Computed values

| crystal | symmetry | method | remark | net spin moment [μB per atom] |
|---|---|---|---|---|
| SmNiPdP₂ | No. 119 | r²SCAN | 4f moments left out | 0.00 |
| ReMn2Ir3 | P4/mmm | r²SCAN | - | 0.00 |
| CdP2H6I2 | P21/c | r2SCAN+rVV10 | - | 0.00 |
| KBr (potassium bromide) | No. 194 | r²SCAN | - | 0.00 |
| PbCdF4 | P2/c | r²SCAN | - | 0.00 |
| Nb₈AsSe | No. 129 | r²SCAN | - | 0.00 |
| D022-TiGa₃ | - | r2SCAN+rVV10 | - | 0.00 |
| Sr2ZnSi2O7 | P-421m | r²SCAN | - | 0.00 |